Computed values

Task: estimate the DFT (PBEsol) result for SnIrBaO6 (space group P312, #149) (in the unit cell of BaIrGeO6) (remark: without LO-TO splitting).
Answer: ω_max(Γ) 721 1/cm

Q: What does DFT-LDA give for tin monoselenide (SnSe) (space group Fmm2, #42) (1 GPa) (remark: without LO-TO splitting)?
A: The ω_max(Γ) is 158 1/cm.

Task: estimate the SevenNet-0 (machine-learned potential) result for CuMn5 (space group Cmmm, #65) (remark: doubtful: it relaxed to a cell whose proportions differ from the given one's by over 8%; without LO-TO splitting).
Answer: ω_max(Γ) 300 1/cm

Task: estimate the SevenNet-0 (machine-learned potential) result for hR24-WB3 (space group R-3m) (remark: without LO-TO splitting).
Answer: ω_max(Γ) 887 1/cm

Q: What does r2SCAN meta-GGA give for NbTl2KSe4 (space group I-42m, #121) (remark: without LO-TO splitting)?
A: The ω_max(Γ) is 312 1/cm.

Q: What does PET-OMAD-S (machine-learned potential) give for Al3N2P (space group P3m1) (remark: without LO-TO splitting)?
A: The ω_max(Γ) is 716 1/cm.

Task: estimate the rVV10 result for Sn3Se3S2Te (space group P1, #1) (remark: without LO-TO splitting).
Answer: ω_max(Γ) 263 1/cm

Q: What does PBE0+SOC give for BiInCd2O6 (space group R3, #146) (remark: without LO-TO splitting)?
A: The ω_max(Γ) is 650 1/cm.

Task: estimate the SevenNet-l3i5 (machine-learned potential) result for Mn6N (space group P-31m, #162) (remark: without LO-TO splitting).
Answer: ω_max(Γ) 754 1/cm

Task: estimate the PET-MAD-S 1.6 (machine-learned potential) result for Zn3Pd2Sc (space group P6/mmm, #191) (remark: without LO-TO splitting).
Answer: ω_max(Γ) 287 1/cm

Q: What does r2SCAN meta-GGA give for magnesium peroxide (MgO2) (space group Pa-3, #205) (remark: without LO-TO splitting)?
A: The ω_max(Γ) is 910 1/cm.

Task: estimate the PET-OMat-S (machine-learned potential) result for MnP-type PdSi (space group Pnma) (-3.6% uniaxial strain along [001]) (remark: without LO-TO splitting).
Answer: ω_max(Γ) 374 1/cm

Q: What does PET-OMAD-S (machine-learned potential) give for CdPb3SeTe3 (space group Amm2, #38) (remark: without LO-TO splitting)?
A: The ω_max(Γ) is 136 1/cm.

Task: estimate the PET-OMat-S (machine-learned potential) result for CdCu2I4 (space group P-42m, #111) (remark: without LO-TO splitting).
Answer: ω_max(Γ) 135 1/cm

Task: estimate the DFT-LDA result for zinc gallium telluride (ZnGa2Te4) (space group P-42m, #111) (remark: without LO-TO splitting).
Answer: ω_max(Γ) 230 1/cm

Task: estimate the r2SCAN meta-GGA result for CrMoW2 (space group Fm-3m, #225) (remark: without LO-TO splitting).
Answer: ω_max(Γ) 280 1/cm

Task: estimate the bond-order (force field) result for Zn2CdTe3 (space group Cc, #9) (remark: without LO-TO splitting).
Answer: ω_max(Γ) 239 1/cm

Q: What does DFT (PBEsol) give for RuPdCuGa (space group Pmmm) (remark: without LO-TO splitting)?
A: The ω_max(Γ) is 267 1/cm.

Q: What does HSE06 hybrid DFT give for GaSn2CuO4 (space group C2/m, #12) (uniaxial ε_[001] = +3%, ε⊥ = 0) (remark: without LO-TO splitting)?
A: The ω_max(Γ) is 627 1/cm.

Q: What does PET-MAD-S 1.6 (machine-learned potential) give for magnesium hexafluorozirconate (MgZrF6) (space group R-3, #148) (remark: without LO-TO splitting)?
A: The ω_max(Γ) is 622 1/cm.

Task: estimate the r2SCAN+D4 result for Ba2HgO2Br2 (space group C2/m) (+2.4% uniaxial strain along [001], other dimensions held) (remark: without LO-TO splitting).
Answer: ω_max(Γ) 582 1/cm

Task: estimate the r2SCAN meta-GGA result for TlHCl2 (space group R-3m, #166) (remark: without LO-TO splitting).
Answer: ω_max(Γ) 751 1/cm

Q: What does PET-OMat-S+D3(BJ) (machine-learned potential) give for Bi4SOSe2Cl4 (space group Cm, #8) (uniaxial ε_[001] = +4.5%, ε⊥ = 0) (remark: doubtful: it relaxed to a cell whose proportions differ from the given one's by over 8%; without LO-TO splitting)?
A: The ω_max(Γ) is 431 1/cm.

Task: estimate the r2SCAN meta-GGA result for Hg4Cd2Se3S3 (space group P1, #1) (remark: without LO-TO splitting).
Answer: ω_max(Γ) 274 1/cm